Computed values

compound  space group  method  remark  result
Rh₂NbIn  P4/mmm  r2SCAN  -  resistivity times mean free path along worst axis 9.73 ×10⁻¹⁶ Ω m²
InSbS₃  Pnma  GW (G0W0 from r2SCAN)  -  theoretical band gap 2.28 eV
Rb₂PdCrS₄  Fddd  r2SCAN+rVV10  -  mean electron mass 5.10 electron masses
Rh₂ZrAl  I4/mmm  r2SCAN  metallic, and in good metals electrons carry most of the heat  bulk over shear modulus 2.57; longitudinal sound speed 5.87 km/s; transverse sound speed 2.97 km/s; mean sound speed 3.33 km/s; Debye temperature 397 K; minimum lattice thermal conductivity 1.1 W/(m K)
Ba₂Cu₂Al  Immm  r2SCAN  -  permittivity at 633 nm (ε1) -4.2; permittivity at 633 nm (ε2) 13
Ag3Ni(PO4)2  C2/m  HSE06  -  theoretical gap of one spin 3.56 eV
LaCuSnSeS₂  Cmcm  r2SCAN + spin-orbit coupling  -  valence spin splitting 0.00 meV; valence spin splitting coefficient α 0.00 eV Å; conduction spin splitting 0.00 meV; conduction spin splitting coefficient α 0.00 eV Å
MgFeTi(PO₄)₃  R3c  r2SCAN+U  -  bulk over shear modulus 2.13; longitudinal sound speed 8.40 km/s; transverse sound speed 4.52 km/s; mean sound speed 5.04 km/s; Debye temperature 655 K; minimum lattice thermal conductivity 1.8 W/(m K)
Ca₂HfPt₄Ge₃  P-4m2  r2SCAN  -  states at the Fermi level per eV per atom of its element (Ca 3d) 0.30; states at the Fermi level per eV per atom of its element (Hf 5d) 0.74; states at the Fermi level per eV per atom of its element (Pt 5d) 0.45; states at the Fermi level per eV per atom of its element (Ge 4s) 0.048; states at the Fermi level per eV per atom of its element (Ge 4p) 0.46
Na₃Cd₂PaS₆  C2/m  r2SCAN  -  r2SCAN gap without the coupling 1.95 eV
PdPtAuIn  F-43m  r2SCAN  -  unscreened plasma energy of free electrons 7.16 eV; plasmonic quality −ε1/ε2 at 633 nm 0.64; sunlight absorbed by an opaque piece 31 %; daylight through a 10 nm film 38 %; mean interband ε2 from 800 to 2500 nm 17
Rb₃K₃PbBr₈  R-3m  r2SCAN shifted to the HSE06 gap + spin-orbit coupling  -  refractive index at long wavelengths 1.70; electronic permittivity 2.89; refractive index at 589 nm 1.75; birefringence at long wavelengths 0.002; birefringence at 589 nm 0.002; Abbe number 20
Sc₄MgPd₅  P4/mmm  r2SCAN  -  plasma frequency 5.45 eV; rms Fermi velocity 6.30 ×10⁵ m/s; resistivity times mean free path 10.9 ×10⁻¹⁶ Ω m²; lowest plasma frequency 4.97 eV; highest plasma frequency 5.68 eV; resistivity times mean free path along best axis 10.2 ×10⁻¹⁶ Ω m²
CsBaVS4  Pnma  r2SCAN+rVV10  -  electron density of states mass 4.6 m_e; effective density of conduction states at 300 K 2.5e+20 per cm³; distance to the next conduction band 0.00 eV; hole mass 1.3 m_e; hole density of states mass 2.9 m_e; effective density of valence states at 300 K 1.3e+20 per cm³
Mg6GaSi2  Immm  r2SCAN  -  theoretical band gap 0.00 eV
Ba₂Ag₅Zn₅  Amm2  r2SCAN  -  bulk modulus 56 GPa